DFT results

Within GGA-PBEsol, orthorhombic ordered Ta0.5Nb0.5C in Pmm2 is found to have a lowest zone-center optical phonon frequency (negative if imaginary) of 110.4 cm^-1.